First-principles data

formula, space group, system, functional, mean Be–As distance over 3 neighbors of the defect Be atom in a 64-site cell with one k-point [Å]
zinc-blende GaAs, F-43m, "Be on Ga's site next to a vacancy of As, charge +2, C3v symmetry", PBEsol at r2SCAN's lattice, 2.209